Calculated properties

Formula, Space group, Method, Result
YbMg2RuH8, P-3m1, DFT (r2SCAN), number of electrons in occupied 1s states per H atom 1.3; occupied H 1s band center relative to the valence band maximum -5.96 eV
Fr2LiSbBr6, Fm-3m, r2SCAN+rVV10, number of electrons in occupied 5s states per Sb atom 2.0; occupied Sb 5s band center relative to the valence band maximum -7.53 eV; number of electrons in occupied 5p states per Sb atom 2.1; number of electrons in occupied 4p states per Br atom 5.6; occupied Br 4p band center relative to the valence band maximum -1.86 eV
YAgGa3, "I-4m2, tetragonal", DFT (r2SCAN), number of electrons in occupied 4p states per Ga atom 2.4; occupied Ga 4p band center relative to the Fermi level -3.59 eV
K2SrFeO4, "I-4, tetragonal", r2SCAN+U, number of electrons in occupied 3p states per K atom 6.0; occupied K 3p band center relative to the valence band maximum -12.33 eV; number of electrons in occupied 3d states per Fe atom 5.7; occupied Fe 3d band center relative to the valence band maximum -4.55 eV; number of electrons in occupied 2p states per O atom 5.2; occupied O 2p band center relative to the valence band maximum -1.55 eV
PtSO4, "P42/m, tetragonal", DFT (r2SCAN), number of electrons in occupied 5d states per Pt atom 8.4; occupied Pt 5d band center relative to the valence band maximum -1.41 eV; number of electrons in occupied 3p states per S atom 1.2; occupied S 3p band center relative to the valence band maximum -8.18 eV; number of electrons in occupied 2p states per O atom 4.8; occupied O 2p band center relative to the valence band maximum -5.07 eV
Ba3Pd4Au4, I-43m, DFT (r2SCAN), number of electrons in occupied 5p states per Ba atom 6.0; occupied Ba 5p band center relative to the Fermi level -13.87 eV; number of electrons in occupied 4d states per Pd atom 9.5; occupied Pd 4d band center relative to the Fermi level -2.21 eV; number of electrons in occupied 5d states per Au atom 9.8; occupied Au 5d band center relative to the Fermi level -4.02 eV
C7H4N2F2, "P-1, triclinic", r2SCAN+rVV10, number of electrons in occupied 2p states per C atom 2.6; occupied C 2p band center relative to the valence band maximum -4.82 eV; number of electrons in occupied 1s states per H atom 0.7; occupied H 1s band center relative to the valence band maximum -5.35 eV; number of electrons in occupied 2p states per N atom 3.5; occupied N 2p band center relative to the valence band maximum -2.79 eV
MgHg2Cl6, P-1, r2SCAN+rVV10, number of electrons in occupied 5d states per Hg atom 9.9; occupied Hg 5d band center relative to the valence band maximum -5.30 eV; number of electrons in occupied 3p states per Cl atom 5.6; occupied Cl 3p band center relative to the valence band maximum -1.77 eV
Cd3AsI3, Pm, r2SCAN+rVV10, number of electrons in occupied 5p states per I atom 5.6; occupied I 5p band center relative to the valence band maximum -2.44 eV
Na2FeF6, "I4/mmm, tetragonal", r2SCAN+U, number of electrons in occupied 3d states per Fe atom 5.5; occupied Fe 3d band center relative to the valence band maximum -6.12 eV; number of electrons in occupied 2p states per F atom 5.6; occupied F 2p band center relative to the valence band maximum -2.97 eV
ScAuGe, P-62m, DFT (r2SCAN), number of electrons in occupied 4p states per Ge atom 3.4; occupied Ge 4p band center relative to the Fermi level -3.48 eV
Ba2InIrO6, Fm-3m, DFT (r2SCAN), number of electrons in occupied 5d states per Ir atom 6.3; occupied Ir 5d band center relative to the Fermi level -4.62 eV; number of electrons in occupied 2p states per O atom 5.0; occupied O 2p band center relative to the Fermi level -3.57 eV
La5CoAg2, "Pbam, orthorhombic", DFT (r2SCAN), number of electrons in occupied 4d states per Ag atom 9.7; occupied Ag 4d band center relative to the Fermi level -5.21 eV
BiTiGeO6, "P-31c, trigonal", DFT (r2SCAN), number of electrons in occupied 6s states per Bi atom 1.5; occupied Bi 6s band center relative to the Fermi level -8.75 eV; number of electrons in occupied 6p states per Bi atom 1.2; occupied Bi 6p band center relative to the Fermi level -4.70 eV; number of electrons in occupied 3d states per Ti atom 1.9; occupied Ti 3d band center relative to the Fermi level -3.76 eV
PdAu2Ga3, "Pmc21, orthorhombic", DFT (r2SCAN), number of electrons in occupied 4d states per Pd atom 9.3; occupied Pd 4d band center relative to the Fermi level -3.89 eV; number of electrons in occupied 5d states per Au atom 9.6; occupied Au 5d band center relative to the Fermi level -5.35 eV; number of electrons in occupied 4s states per Ga atom 1.2; occupied Ga 4s band center relative to the Fermi level -6.74 eV
CaTa6Sn6, "P6/mmm, hexagonal", DFT (r2SCAN), number of electrons in occupied 5d states per Ta atom 4.2; occupied Ta 5d band center relative to the Fermi level -2.08 eV; number of electrons in occupied 5s states per Sn atom 1.4; occupied Sn 5s band center relative to the Fermi level -7.83 eV; number of electrons in occupied 5p states per Sn atom 2.9; occupied Sn 5p band center relative to the Fermi level -2.90 eV
BaYAuSi3, "Fmmm, orthorhombic", DFT (r2SCAN), number of electrons in occupied 5p states per Ba atom 6.0; occupied Ba 5p band center relative to the Fermi level -13.42 eV; number of electrons in occupied 4d states per Y atom 2.1; occupied Y 4d band center relative to the Fermi level -2.32 eV; number of electrons in occupied 5d states per Au atom 9.6; occupied Au 5d band center relative to the Fermi level -5.54 eV
Sr2Cu4AgAs3, "P-4m2, tetragonal", DFT (r2SCAN), number of electrons in occupied 4p states per As atom 4.4; occupied As 4p band center relative to the Fermi level -3.36 eV
ZrNi2Ir, "Pmmn, orthorhombic", DFT (r2SCAN), number of electrons in occupied 4d states per Zr atom 3.1; occupied Zr 4d band center relative to the Fermi level -2.93 eV; number of electrons in occupied 3d states per Ni atom 8.8; occupied Ni 3d band center relative to the Fermi level -1.91 eV; number of electrons in occupied 5d states per Ir atom 8.0; occupied Ir 5d band center relative to the Fermi level -3.16 eV
ScPd2InGa2, "P-3m1, trigonal", DFT (r2SCAN), number of electrons in occupied 3d states per Sc atom 1.9; occupied Sc 3d band center relative to the Fermi level -2.23 eV; number of electrons in occupied 4d states per Pd atom 9.3; occupied Pd 4d band center relative to the Fermi level -3.52 eV; number of electrons in occupied 5s states per In atom 1.0; occupied In 5s band center relative to the Fermi level -6.19 eV
Sc4IrZn2Al, "R-3m, rhombohedral", DFT (r2SCAN), number of electrons in occupied 3p states per Al atom 2.9; occupied Al 3p band center relative to the Fermi level -2.30 eV
Cs2Ru2OF10, "P2/c, monoclinic", DFT (r2SCAN), number of electrons in occupied 5p states per Cs atom 6.0; occupied Cs 5p band center relative to the valence band maximum -5.08 eV; number of electrons in occupied 4d states per Ru atom 5.3; occupied Ru 4d band center relative to the valence band maximum -4.10 eV; number of electrons in occupied 2p states per O atom 4.7; occupied O 2p band center relative to the valence band maximum -3.31 eV
C16H17NO5S, "P-1, triclinic", r2SCAN+rVV10, number of electrons in occupied 2p states per N atom 3.4; occupied N 2p band center relative to the valence band maximum -3.25 eV; number of electrons in occupied 3p states per S atom 2.7; occupied S 3p band center relative to the valence band maximum -4.99 eV
BaRhSnGe, "P4/nmm, tetragonal", DFT (r2SCAN), number of electrons in occupied 5p states per Sn atom 2.9; occupied Sn 5p band center relative to the Fermi level -2.32 eV; number of electrons in occupied 4s states per Ge atom 1.6; occupied Ge 4s band center relative to the Fermi level -8.83 eV; number of electrons in occupied 4p states per Ge atom 3.1; occupied Ge 4p band center relative to the Fermi level -2.99 eV
NaMgTeI, "P3m1, trigonal", r2SCAN+rVV10, number of electrons in occupied 5s states per Te atom 1.8; occupied Te 5s band center relative to the valence band maximum -9.69 eV; number of electrons in occupied 5p states per Te atom 5.3; occupied Te 5p band center relative to the valence band maximum -1.13 eV; number of electrons in occupied 5p states per I atom 5.7; occupied I 5p band center relative to the valence band maximum -1.70 eV
TiIrTe4, "P2/m, monoclinic", r2SCAN+rVV10, number of electrons in occupied 5p states per Te atom 4.2; occupied Te 5p band center relative to the Fermi level -3.16 eV
Y9InSi3S21, "R3, rhombohedral", DFT (r2SCAN), number of electrons in occupied 4d states per Y atom 1.7; number of electrons in occupied 5s states per In atom 0.8; occupied In 5s band center relative to the valence band maximum -6.82 eV; number of electrons in occupied 5p states per In atom 1.6; number of electrons in occupied 3p states per Si atom 2.2; number of electrons in occupied 3p states per S atom 4.7
NaPdH2F8, P-1, r2SCAN+rVV10, number of electrons in occupied 4d states per Pd atom 7.3; occupied Pd 4d band center relative to the valence band maximum -4.28 eV; number of electrons in occupied 1s states per H atom 0.2; occupied H 1s band center relative to the valence band maximum -5.74 eV; number of electrons in occupied 2p states per F atom 5.5; occupied F 2p band center relative to the valence band maximum -2.35 eV
Al2Si2O5(OH)4, "Cc, monoclinic", r2SCAN+rVV10, number of electrons in occupied 3p states per Al atom 0.7; occupied Al 3p band center relative to the valence band maximum -3.74 eV; number of electrons in occupied 1s states per H atom 0.3; occupied H 1s band center relative to the valence band maximum -5.49 eV; number of electrons in occupied 3p states per Si atom 0.9; occupied Si 3p band center relative to the valence band maximum -5.00 eV
Y2RhSbO7, Imma, DFT (r2SCAN), number of electrons in occupied 4d states per Y atom 1.1; occupied Y 4d band center relative to the valence band maximum -4.96 eV; number of electrons in occupied 4d states per Rh atom 7.3; occupied Rh 4d band center relative to the valence band maximum -2.41 eV; number of electrons in occupied 5s states per Sb atom 0.7; occupied Sb 5s band center relative to the valence band maximum -10.18 eV
Fr4PdSi2O7, P-1, DFT (r2SCAN), number of electrons in occupied 4d states per Pd atom 8.6; occupied Pd 4d band center relative to the valence band maximum -1.61 eV; number of electrons in occupied 3p states per Si atom 0.9; occupied Si 3p band center relative to the valence band maximum -4.61 eV; number of electrons in occupied 2p states per O atom 5.2; occupied O 2p band center relative to the valence band maximum -2.88 eV
C13H21Cl2FN2Pd, "P-1, triclinic", r2SCAN+rVV10, number of electrons in occupied 2p states per N atom 3.1; occupied N 2p band center relative to the valence band maximum -5.46 eV; number of electrons in occupied 1s states per H atom 0.7; occupied H 1s band center relative to the valence band maximum -5.97 eV; number of electrons in occupied 4d states per Pd atom 8.8; occupied Pd 4d band center relative to the valence band maximum -1.44 eV